crystal & symmetry & case & theory & remark & result \\
\hline
amorphous InGaZnO4 of low density (4.75 g/cm³) & - & O atom (bonded to 1 In, 1 Ga and 2 Zn; to 1 In, 1 Ga and 1 Zn without the defect; 3.66 Å from the defect) at interstitial H (charge -1; as a hydroxyl; nearest metals Zn at 2.5 Å, Zn at 2.5 Å, Zn at 3.2 Å, Ga at 3.6 Å and In at 3.6 Å) & DFT (r2SCAN) & not checked against measurements; a learned potential made the glass; metals trap two of the electrons, and in HSE06 such forms are almost never as stable as charge +1; without the cell's charged background, about 0.2 eV higher per unit of positive charge; with the core hole its sign may differ & initial-state contribution to the O 1s binding energy shift from the average over O atoms in the defect-free film -0.44 eV; defect-induced initial-state shift in the O 1s binding energy of the same atom -0.35 eV \\
SiHBr$_3$ on the Si-terminated C49-TiSi$_2$(021) surface (a < c < b) & - & - & optB88-vdW//rev-vdW-DF2 & the same calculation in rev-vdW-DF2 missed its lab check & chemisorption or physisorption energy (negative if bound) -0.54 eV; reaction energy to form it from the gases HBr, SiH$_4$ and H$_2$ -2.90 eV \\
Al & Fm-3m & in uniaxial strain normal to (100), lateral lattice held & RPBE & past the first instability in r2SCAN & σ$_{true}$ (tension, ε = 24%) 11.1 GPa; σ$_{true}$ (tension, ε = 27%) 11.5 GPa; σ$_{true}$ (tension, ε = 30%) 11.7 GPa; σ$_{true}$ (tension, ε = 33%) 11.8 GPa; σ$_{true}$ (tension, ε = 36%) 11.7 GPa; σ$_{true}$ (tension, ε = 39%) 11.5 GPa \\
In-Ga-Zn oxide (amorphous, 1:1:2 metal atomic ratio) & - & Zn atom (bonded to 4 O; 3.46 Å from the defect) at an O vacancy (charge +2; the missing O was bonded to 2 Ga and 1 Zn; nearest metals Ga at 2.1 Å, Zn at 2.4 Å, Zn at 3.1 Å, Ga at 3.2 Å and Zn at 3.5 Å) & DFT (r2SCAN) & such values missed their lab check; a learned potential made the glass & ⁶⁷Zn quadrupole coupling constant (C_Q) 21.0 MHz; EFG asymmetry parameter η 0.42 \\
a-Si$_3$N$_4$ with 4.3 NH$_2$/nm² and 4.3 NH/nm² & - & reaction C11H19O2* + H* → Hthd at a full inhibitor layer of 2,2,6,6-tetramethyl-3,5-heptanedione (enol) (bound by Hthd + NH2* → C11H19O2* + NH3; 1.7 per nm²), 1.16 nm² supercell & r2SCAN+rVV10 & this method missed its lab check on layers' densities and losses; its edge-sharing tetrahedra may be unusually reactive; one patch of a glass that a learned potential made; the slab has a lower form & reaction energy with products at infinite separation 3.96 eV \\
gaseous GeCl2I2 & - & name: dichlorodiiodogermane & PBE0-D3(BJ)//ωB97X-D3(BJ) & not checked against measurements & IP_ad 9.42 eV; AEA 2.52 eV \\
the 180° domain wall on (100) in polar orthorhombic (Pca21) ZrO2 & - & with the tetragonal pattern kept and the polar layers in register, at +1% biaxial strain across the polar axis & r2SCAN+rVV10 & - & average zirconium bond length within a domain 2.170 angstrom; d$_{mean}$(Zr) at the domain wall 2.168 angstrom; average Zr bond length in the activated state for wall propagation 2.181 angstrom \\
one I atom filling a single Si vacancy 5.4 Å beneath the Sc-terminated (010) facet of ScSi & - & axes c < a < b & BEEF-vdW on rescaled rev-vdW-DF2 geometries & the same calculation in rev-vdW-DF2 missed its lab check on pure metals & incorporation energy of I in place of Si (I supplied by gaseous HI minus ½ H$_2$, displaced atom going to crystalline Si) 2.37 eV \\
*AlBr$_3$ → *AlBr$_2$ + *Br over Mo(111) & - & - & r2SCAN+rVV10//rev-vdW-DF2 & this method puts whole depositions too far uphill & ΔE$_r$ (each adsorbed species calculated separately) -0.44 eV \\
gas-phase dissociation GeEt⁺ → Ge⁺ + C2H5 & - & - & ωB97M-V//ωB97X-D3(BJ) & not checked against measurements & fragmentation energy at 0 K 3.33 eV \\
α-cristobalite SiO$_2$(101) with 4.9 Q3 silanols (single Si-OH) per nm² & - & reaction Hf-O-H* + Ti(OMe)4 → Hf-O-Ti(OMe)3* + MeOH (next cycle's ligand exchange; following O-H* + HfCl4 → O-HfCl3* + HCl and then O-HfCl3* + H2O → O-HfCl2(OH)* + HCl and then O-HfCl2(OH)* + H2O → O-HfCl(OH)2* + HCl and then O-HfCl(OH)2* + H2O → O-Hf(OH)3* + HCl; the grafted Hf is bonded to one O and one OH of the surface), 1.63 nm² surface cell & r2SCAN+rVV10 & not checked against measurements & ΔE$_{ads}$ before reaction (negative if bound) -2.19 eV; net reaction energy including product desorption, from separated reactants to separated products -0.87 eV; reaction energy from separated reactants to adsorbed products, before desorption -2.02 eV; desorption energy E$_{des}$ (gaseous product) 1.15 eV \\
an O vacancy near the interface of amorphous Al2O3 on amorphous In3GaZn2O8 & - & 2.6 Å into the amorphous In3GaZn2O8 from interface 1, total charge +1, reaction: H in the O vacancy → the vacancy + H on a nearby anion & r2SCAN + transition-state theory with a kT/h prefactor & one path at one site in one model; an end point may not be fully relaxed; may include a change elsewhere in the stack; more than one step, with one saddle converged; the path dips below its end; the products have a lower arrangement; not checked against measurements & zero-point-corrected log10 of the reverse reaction rate in s⁻¹ at 125 °C 1.0; zero-point-corrected log10 of the reverse reaction rate in s⁻¹ at 400 °C 6.1 \\
V_O close to the interface in SiO$_2$/Si(001) model 2 & - & 0.2 Å into a-SiO$_2$ from interface 1, 2 Si neighbors (E$_F$ = E$_{VBM}$ of Si, μ set by O$_2$ molecules) & HISS & one site in one model; not checked against measurements & formation energy (q = +1) 7.47 eV; formation energy (q = 0) 5.61 eV \\
amorphous TiO$_2$ surface bearing 4.1 OH groups per nm² & - & reaction [C2H5O]* + MoO2Cl2 → Cl* + [C2H5O]MoO2Cl at a full inhibitor layer of ethanol (bound by EtOH + OH* → C2H5O* + H2O; 4.1 per nm²), 1.46 nm² supercell & HSE06-D3(BJ)//r2SCAN+rVV10 & not checked against measurements; in the adsorbed product the ligand only bridges to the surface; one patch of a glass that a learned potential made & reaction energy from the separated reactants to the adsorbed products -0.90 eV \\
an N dangling bond (backed by two Si) with O in place of the N near the interface of Si4O5N2 on Si(001) & - & 3.7 Å into the amorphous Si4O5N2 from interface 2 & hybrid DFT (HSE06) & one site in one model & spin-only total magnetic moment of the supercell, charge state 0 0.00 Bohr magnetons; nearest-neighbor distance of the O atom, to Si, charge state 0 1.638 angstrom; IAO-based partial atomic charge on O at total charge 0 -0.91 e \\
intact O$_2$ molecule in the interstitial space of amorphous In–Ga–Zn oxide (In/Ga/Zn = 1/3/2) & - & site beside a cavity, triplet O$_2$ when q = 0, no metal–O bond at either end & DFT (r2SCAN) & a learned potential made the glass; not checked against measurements, and a related check on crystals missed; one site in one model & effective U of the defect -0.22 eV \\